First-principles data

When wolframite-type ScTaO4 is calculated with DFT-PBE, the mean distance from the Sc site to its 6 nearest neighbours is 2.136 Å. When CsSrCl3 in Cmcm, #63 (+1.5% (100) biaxial strain) is calculated with DFT-PBEsol, the volume is 33.7 Å³ per atom. We ran revPBE on Pb2CO2 in I-4m2, #119 and found that its calculated band gap is 0.00 eV. When Sb2O3 in Pccn, #56 (+1% (010) biaxial strain) is calculated with DFT-PBEsol, the hole mass (harmonic mean over directions) is 0.852 m_e, the energy relative to the unstrained cell is 0.689 meV/atom and the mean in-plane stress, positive in tension is 0.745 GPa. When rock-salt SnAs (external pressure of 2 GPa) is calculated with PBE+D3(BJ), the density of states within about 0.2 eV of the Fermi level is 0.304 states/eV per atom and the mean Fermi velocity is 15.28 10⁵ m/s. When chalcopyrite CuInSe2 (-3% axial strain in the [001] direction) is calculated with DFT-r2SCAN, the energy relative to the unstrained cell is 2.616 meV/atom and the uniaxial stress, positive in tension is -1.092 GPa. When Sr2Hf2O5Te in I422, #97 (external pressure of 6 GPa) is calculated with DFT-r2SCAN, the calculated band gap is 2.15 eV. When a freestanding sheet of SnCdSeTe is calculated with WC (remark: doubtful), the work function is 4.47 eV. When ScGaAl2O6 in R3, #146 is calculated with MACE-MPA-0+D3(BJ) (machine-learned potential), the formation energy is -3.06 eV per atom. We ran PET-OMat-S (machine-learned potential) on TaWRu6 in P4/mmm, #123 (remark: without LO-TO splitting) and found that its highest zone-center phonon is 192 cm⁻¹. We ran DFT (LDA) on TiVO4 in P-421m, #113 and found that its magnetic moment is 0.17 μB per atom. When MgCuAl4O8 in F-43m, #216 is calculated with SevenNet-l3i5 (machine-learned potential), the longitudinal speed of sound in a polycrystal is 8.520 km/s, the transverse speed of sound in a polycrystal is 4.189 km/s and the elastic Debye temperature is 655.4 K. We ran DFT-r2SCAN on VB in Cmcm, #63 (at the lattice parameters of MoB) and found that its density of states within about 0.2 eV of the Fermi level is 0.354 states/eV per atom and its mean Fermi velocity is 3.511 10⁵ m/s. When WAl5 in P6322, #182 is calculated with DFT-r2SCAN, the volume is 15.1 Å³ per atom. When SbTaBi2I2 in P-6m2, #187 is calculated with r2SCAN+rVV10, the density of states within about 0.2 eV of the Fermi level is 0.630 states/eV per atom. We ran rigid-ion Morse (force field) on cassiterite (SnO2) ((110) plane strained biaxially by +1.5%, remaining dimensions unchanged) and found that its energy relative to the unstrained cell is 8.958 meV/atom and its mean in-plane stress, positive in tension is 7.675 GPa.